DFT results

Calculations on CaPdNiP₂ (No. 119) with PBEsol (remark: without LO-TO splitting) yield a maximum zone-center phonon frequency (no LO-TO splitting) of 415 cm⁻¹.

Calculations on La2Ni3Ge (P-6m2) with PET-OMat-S (machine-learned potential) (remark: without LO-TO splitting) yield a maximum zone-center phonon frequency (no LO-TO splitting) of 241 cm⁻¹.

Calculations on AuGaS₂ (No. 9) with PET-MAD-S 1.6+D3(BJ) (machine-learned potential) (remark: without LO-TO splitting) yield a maximum zone-center phonon frequency (no LO-TO splitting) of 402 cm⁻¹.

Calculations on CuAl₄ (No. 166) with PBEsol (remark: without LO-TO splitting) yield a maximum zone-center phonon frequency (no LO-TO splitting) of 312 cm⁻¹.

Calculations on Hf₂SSe₃ (No. 11) with rVV10 (remark: without LO-TO splitting) yield a maximum zone-center phonon frequency (no LO-TO splitting) of 281 cm⁻¹.

With PBEsol, we obtain for Ba₂AuN (No. 166) (remark: without LO-TO splitting) a maximum zone-center phonon frequency (no LO-TO splitting) of 336 cm⁻¹.

Calculations on Ti₆MnP₂ (No. 189) with PBEsol (remark: without LO-TO splitting) yield a maximum zone-center phonon frequency (no LO-TO splitting) of 356 cm⁻¹.

Calculations on AgGaOS (No. 14) with PBEsol (remark: without LO-TO splitting) yield a maximum zone-center phonon frequency (no LO-TO splitting) of 762 cm⁻¹.

With rVV10, we obtain for Ti₂SiAsTe₂ (No. 115) (remark: without LO-TO splitting) a maximum zone-center phonon frequency (no LO-TO splitting) of 329 cm⁻¹.

Calculations on TaMn₅Al₄ (No. 123) with r2SCAN (remark: doubtful; without LO-TO splitting) yield a maximum zone-center phonon frequency (no LO-TO splitting) of 304 cm⁻¹.

Calculations on Sc₅PdNi₄ (No. 123) with PBEsol (remark: without LO-TO splitting) yield a maximum zone-center phonon frequency (no LO-TO splitting) of 295 cm⁻¹.

With PET-MAD-S 1.6 (machine-learned potential), we obtain for CaScTaIr₂ (No. 119) (remark: without LO-TO splitting) a maximum zone-center phonon frequency (no LO-TO splitting) of 272 cm⁻¹.

Calculations on TiPtAu (P4/nmm) with PBEsol (remark: without LO-TO splitting) yield a maximum zone-center phonon frequency (no LO-TO splitting) of 267 cm⁻¹.

With PBEsol, we obtain for La3IrPt (C2/m) (remark: without LO-TO splitting) a maximum zone-center phonon frequency (no LO-TO splitting) of 159 cm⁻¹.

With PBEsol, we obtain for Mg2CuAs2O8 (P-1) (remark: without LO-TO splitting) a maximum zone-center phonon frequency (no LO-TO splitting) of 865 cm⁻¹.

With PET-MAD-S 1.6 (machine-learned potential), we obtain for Sn₄GeTe₅ (No. 166) (remark: without LO-TO splitting) a maximum zone-center phonon frequency (no LO-TO splitting) of 143 cm⁻¹.

With PBEsol, we obtain for Ti₆Co₇ (No. 166) (remark: without LO-TO splitting) a maximum zone-center phonon frequency (no LO-TO splitting) of 360 cm⁻¹.

With PBEsol, we obtain for CoAu₂AgIn (No. 156) (remark: without LO-TO splitting) a maximum zone-center phonon frequency (no LO-TO splitting) of 217 cm⁻¹.

Calculations on LaPd₄In₂ (No. 139) with PBEsol (remark: without LO-TO splitting) yield a maximum zone-center phonon frequency (no LO-TO splitting) of 228 cm⁻¹.

With PBEsol, we obtain for InBN₂ (No. 122) (remark: without LO-TO splitting) a maximum zone-center phonon frequency (no LO-TO splitting) of 825 cm⁻¹.

With PBEsol, we obtain for Mg₃YZn₃ (No. 176) (remark: without LO-TO splitting) a maximum zone-center phonon frequency (no LO-TO splitting) of 263 cm⁻¹.

With MACE-MPA-0 (machine-learned potential), we obtain for TiMo₈ (No. 12) (remark: without LO-TO splitting) a maximum zone-center phonon frequency (no LO-TO splitting) of 269 cm⁻¹.

Calculations on Ta2Mo9 (P-1) with EAM (force field) (remark: without LO-TO splitting) yield a maximum zone-center phonon frequency (no LO-TO splitting) of 258 cm⁻¹.

Calculations on V₂CoNi₂Si₄ (No. 156) with MACE-MPA-0 (machine-learned potential) (remark: without LO-TO splitting) yield a maximum zone-center phonon frequency (no LO-TO splitting) of 338 cm⁻¹.